Calculated properties

According to PET-OMAD-S (machine-learned potential), a neutral Cd interstitial in CdZn3O4 (P-4m2) (32-atom cell, from the pure elements) has an E_f of 3.52 eV.

At the LDA level, neutral Va_{Ga} (next to 4 N) in trigonal AlAsGa3N3 (No. 156) (relative to the pure elements, supercell of 32 atoms) (remark: doubtful: it includes the strain energy of another functional's geometry) shows an E_f of 1.79 eV.

According to MACE-MPA-0 (machine-learned potential), a neutral Sb interstitial in In4PAs2Sb (Pm) (32-atom cell, from the pure elements) has an E_f of 2.31 eV.

At the MACE-MPA-0 (machine-learned potential) level, neutral Va_{O} (site 4 of 4) in orthorhombic GeO8SiZr2 (No. 35) (relative to the pure elements, supercell of 24 atoms) shows an E_f of 4.54 eV.

According to GGA-PBEsol, neutral H_{i} in orthorhombic AlCuNb2 (No. 47) (relative to the pure elements, supercell of 32 atoms) has an E_f of -0.54 eV.

At the r²SCAN level, neutral Zn_{Cu} in trigonal CuS2Zn (No. 156) (biaxially strained by +2% in the (0001) plane, supercell of 36 atoms, pure-element chemical potentials) shows an E_f of -1.43 eV.

According to MACE-MPA-0+D3(BJ) (machine-learned potential), a neutral Se vacancy in 1T-HfSe2 (P-3m1) (under +0.8% of biaxial strain in the (0001) plane, 27-atom cell, Hf-rich) has an E_f of 0.80 eV.

According to GGA-PBEsol, neutral Va_{In} in tetragonal AsInPd5 (No. 123) (relative to the pure elements, supercell of 28 atoms) has an E_f of 3.58 eV.

At the LDA level, neutral Te_{In} in chalcopyrite lithium indium ditelluride (No. 122) (relative to the pure elements, supercell of 32 atoms) (remark: doubtful: it includes the strain energy of another functional's geometry) shows an E_f of 2.38 eV.

At the GGA-PBE level, neutral Va_{Zr} (next to 3 C) in trigonal Al2CNZr4 (No. 164) (relative to the pure elements, supercell of 32 atoms) (remark: doubtful: it includes the strain energy of another functional's geometry) shows an E_f of 5.48 eV.

According to LDA, neutral Va_{Ge} in trigonal As2Ge2Te5 (No. 164) (relative to the pure elements, supercell of 36 atoms) (remark: doubtful: it includes the strain energy of another functional's geometry) has an E_f of 0.79 eV.

According to PET-MAD-S 1.6 (machine-learned potential), a neutral S vacancy in galena (PbS) (Fm-3m) (32-atom cell, Pb-rich) has an E_f of 1.55 eV.

At the GGA-PBEsol level, neutral Va_{In} in monoclinic AlCu2InO4 (No. 12) (32-atom supercell, -0.5% in-plane biaxial strain, (001)-oriented in the ordered crystal's frame, pure-element reservoirs) shows an E_f of 4.36 eV.

According to GGA-PBE, neutral N_{i} in epsilon-dititanium nitride (No. 136) (in the titanium-rich limit, using a cell of 24 atoms) has an E_f of 2.58 eV.

According to LDA, neutral Va_{Zr} (site 2 of 2) in monoclinic HfSi8TiZr2 (No. 8) (relative to the pure elements, supercell of 36 atoms) (remark: doubtful: it includes the strain energy of another functional's geometry) has an E_f of 3.82 eV.

At the LDA level, neutral Ga_{B} in tetragonal BCu2GaSe4 (No. 82) (relative to the pure elements, supercell of 32 atoms) shows an E_f of -0.90 eV.

According to PET-MAD-S 1.6 (machine-learned potential), neutral Ge_{Si} in orthorhombic GeO4Si (No. 20) (relative to the pure elements, supercell of 24 atoms) has an E_f of 3.76 eV.

At the GGA-PBE level, neutral Al_{B} in tetragonal AlBN2 (No. 115) (relative to the pure elements, supercell of 32 atoms) shows an E_f of -1.14 eV.

According to PBE+D3(BJ), neutral Va_{H} in CsCl-type caesium hydride (in the hydrogen-rich limit, using a cell of 32 atoms) (remark: doubtful: it includes the strain energy of another functional's geometry) has an E_f of 0.87 eV.

At the LDA level, a neutral Mo vacancy (site 2 of 2) in Mo2VReS8 (Pmm2) (24-atom cell, from the pure elements) (remark: doubtful: it includes the strain energy of another functional's geometry) shows an E_f of 6.00 eV.

At the rev-vdW-DF2 level, neutral O_{i} in trigonal HfSe4Ti (No. 164) (relative to the pure elements, supercell of 24 atoms) shows an E_f of -1.98 eV.

At the MACE-MPA-0+D3(BJ) (machine-learned potential) level, neutral Li_{i} in rhombohedral MgO2Zn (No. 166) (relative to the pure elements, supercell of 28 atoms) shows an E_f of 1.48 eV.

According to GGA-PBE, neutral H_{i} in cubic Ru2TaTi (No. 225) (relative to the pure elements, supercell of 32 atoms) has an E_f of 0.28 eV.

At the r²SCAN level, neutral Va_{O} (site 8 of 8) in monoclinic Al2NbO8Ta (No. 8) (relative to the pure elements, supercell of 36 atoms) shows an E_f of 6.81 eV.

According to PET-OMat-S (machine-learned potential), neutral Va_{Si} in monoclinic Ge6Si (No. 12) (in the silicon-rich limit, using a cell of 56 atoms) has an E_f of 2.16 eV.

According to GGA-PBE, neutral Va_{N} (next to 1 Nb and 5 Ti) in tetragonal N4NbTi3 (No. 123) (relative to the pure elements, supercell of 32 atoms) has an E_f of 2.33 eV.

At the r2SCAN+rVV10+SOC level, a neutral Ge-on-C antisite (site 3 of 4) in Sn2Si3C4Ge (Cm) (30-atom cell, from the pure elements) (remark: doubtful: it includes the strain energy of another functional's geometry) shows an E_f of -0.03 eV.

At the rev-vdW-DF2 level, neutral Va_{W} in hexagonal S4TaW (No. 187) (relative to the pure elements, supercell of 24 atoms) shows an E_f of 6.06 eV.

According to MACE-MPA-0 (machine-learned potential), neutral Al_{i} in tetragonal γ-lithium metaaluminate (relative to the pure elements, supercell of 32 atoms) has an E_f of 4.32 eV.

At the GGA-PBE level, neutral Va_{Ir} in pyrite-type iridium ditelluride (in the tellurium-rich limit, using a cell of 24 atoms) shows an E_f of -0.76 eV.

According to PBEsol+D3(BJ), a neutral Ga-on-In antisite in InGaP2 (P3m1) (36-atom cell, from the pure elements) (remark: doubtful: it includes the strain energy of another functional's geometry) has an E_f of -0.31 eV.

At the GGA-PBEsol level, neutral Va_{Sn} (site 1 of 2) in orthorhombic GeO8Sn3 (No. 71) (relative to the pure elements, supercell of 24 atoms) shows an E_f of 12.17 eV.